Crystal & Symmetry & System & Theory & Remark & Theoretical widest gap near the Fermi level [eV] \\
\hline
orthorhombic BaClBr & Pnma & neutral barium vacancy, 24-site supercell & r2SCAN+D4 & doubtful & 2.822 \\